First-principles data

r²SCAN predicts that Cl diffusion along the coincidence interface of Cu(111) with β-Si3N4(0001) (matched at 9:1 surface cells, rotated by 0°, Si3N4 strained by -0.3% and -0.3%) (remark: this method missed its lab check; an idealized interface; may depend on the cell's width) has a barrier to chlorine migration by an interstitial or interstitialcy mechanism along [-101] of 1.35 eV and a barrier to chlorine migration by an interstitial or interstitialcy mechanism along [1-21] of 1.35 eV.